According to DFT (r2SCAN), orthorhombic Y₆Rh₅Ir (Cmmm) has a wavelength (dip in reflectance) of 480 nm and a reflectance (dip in reflectance) of 31 %.

At the DFT (r2SCAN) level, orthorhombic TiPdP (Pnma) shows a mean Bader charge (Ti) of 1.45 e, a mean Bader charge (Pd) of -0.44 e and a mean Bader charge (P) of -1.01 e.